Simulation summary

When the (001) surface of cubic ZrOS (film 11.3 angstroms in thickness) is calculated with HSE06@PBE, the calculated minimum direct energy gap is 3.171 eV.
When the (11-20) surface of ordered Ga0.5Al0.5Sb (R3m, no. 160) (film 6.6 angstroms in thickness) is calculated with PBEsol+D3 (remark: doubtful: the gap is so narrow that the bands may be crossed or inverted), the calculated minimum direct energy gap is 0.310 eV.
We ran DFT-r2SCAN on zircon-type BiVO4 and found that its calculated minimum direct energy gap is 2.938 eV.
We ran DFT-HSE06 on the (010) surface of NbVO5 (Cm, no. 8) (film 3.7 angstroms in thickness) and found that its calculated minimum direct energy gap is 3.882 eV.